DFT results

Mo2SeTe3 (P3m1) (P3m1 order with 20% unlike pairs) was studied in PET-MAD-S 1.6 (machine-learned potential) (remark: doubtful: it includes the strain energy of another functional's geometry), where its total energy minus that of the P-3m1 configuration in which 20% of pairs are unlike equals 0.966 meV/atom. ordered WS₁.₅Se₀.₅ (P-3m1) (P-3m1 chemical order, 5% hetero-pairs) was studied in rVV10 (remark: doubtful: it includes the strain energy of another functional's geometry), where its total energy minus that of the P-3m1 configuration in which 20% of pairs are unlike equals 0.118 meV/atom.